crystal & space group & system & method & remark & result \\
\hline
F_O in a-InGaZnO4 (cooling rate 3 K/ps) & - & at an O site originally bonded to Ga at 1.85 Å, Zn at 1.96 Å, In at 2.16 Å, In at 2.38 Å, Fermi level at the conduction band minimum, against ½F2 and ½O2 & r2SCAN meta-GGA & a learned potential made the glass; not checked against measurements; one site in one model & E^f (q = +1) -0.25 eV \\
P at the (11-21)[1-100] symmetric tilt grain boundary in hcp Ru & - & substituting for Ru, 1.19 solute atoms per nm² & PBEsol + Landauer transport & the same calculation in r2SCAN missed its lab check on pure metals' clean boundaries; may not be converged & ΔγGB (specific resistance change from the clean GB) 0.107 fΩ m²; ASR (area-specific resistance) 0.505 fΩ m²; mean electron reflectivity 44.1 %; Landauer conductance per unit cross-sectional area 0.8727 ×10¹⁵ S/m² \\
hydroxyl-covered monoclinic HfO2(-111) with OH densities of 2.3 nm⁻² (terminal) and 2.3 nm⁻² (bridging) & - & surface O atom (bonded to 2 Hf, and to C of the adsorbate; 0.9 Å below the adsorbate-free surface's top heavy atom) beside intact adsorbed butanal, coverage 0.76 per nm² & r2SCAN ΔSCF on r2SCAN+rVV10 geometries & its lab check passed, but had no case like this; a bond of the surface opens & O 1s core-electron binding energy (CEBE) from the adsorbate-free substrate's vacuum level on a scale anchored to one measured line 536.33 eV; O 1s BE shift from the substrate signal 1.12 eV; O 1s XPS shift due to initial-state effects, measured from the substrate's own peak 0.70 eV; core-hole screening contribution to the O 1s BE shift relative to the substrate signal 0.42 eV \\
sapphire (aluminum(III) oxide) & - & substitutional Ga impurity at the Al site, charge -2, Ga relaxed off the site, no free-carrier scattering, 1e20 defects/cm³ & r2SCAN + T-matrix and Boltzmann transport & this method missed its lab check on dopants that give free carriers & average phonon-defect scattering rate at 2 THz due to the mass difference only 0.21 ns⁻¹; average phonon-defect scattering rate at 3 THz due to the mass difference only 1.4 ns⁻¹; average phonon-defect scattering rate at 4 THz due to the mass difference only 6.7 ns⁻¹; average phonon-defect scattering rate at 6 THz due to the mass difference only 120 ns⁻¹; average phonon-defect scattering rate at 8 THz due to the mass difference only 87 ns⁻¹; average phonon-defect scattering rate at 12 THz due to the mass difference only 39 ns⁻¹ \\
the reaction SiBrI3* → SiI3* + Br* on Si-terminated Mo3Si(110) & - & - & r2SCAN+rVV10//rev-vdW-DF2 & the same calculation in rev-vdW-DF2 missed its lab check; it probably has a faster way to split; no saddle was found on the path & activation energy along the proposed path, from the adsorbed reactant 0.45 eV; maximum energy along the proposed reaction path, relative to the gas-phase reactant -1.95 eV \\
monoclinic ZrO2 & P21/c & interstitial Cr, in the lowest form on its migration path & r2SCAN meta-GGA & a rival form or path lies close; the supercell may bias an open shell's anisotropy; not checked against measurements & minimum eigenvalue of the elastic dipole tensor P(q = +3), electron chemical potential at the VBM (positive for a defect that expands the host) -4.2 eV; intermediate principal value of the elastic dipole tensor (positive = expansive) for charge state +3, Fermi level at the VBM 11.5 eV; largest principal value of the elastic dipole tensor in charge state +3 with the Fermi level at the VBM (positive for lattice expansion) 19.7 eV \\
gas-phase dissociation nBu⁺ (rearranged) → C2H5 + C2H4⁺ & - & parent molecule: butyl radical & ωB97M-V//ωB97X-D3(BJ) & not checked against measurements & 0 K dissociation energy 4.23 eV \\
the gas-phase reaction AlMe2(CH2SiMe3) → AlMe2 + CH2SiMe3 & - & - & a collision-limit estimate on r2SCAN-D4//PBE0-D3(BJ) & not checked against measurements & upper-bound log10 k(p→∞) at 200 °C, with k in s⁻¹ -16.4; upper-bound log10 k(p→∞) at 300 °C, with k in s⁻¹ -10.1; upper-bound log10 k(p→∞) at 400 °C, with k in s⁻¹ -5.6 \\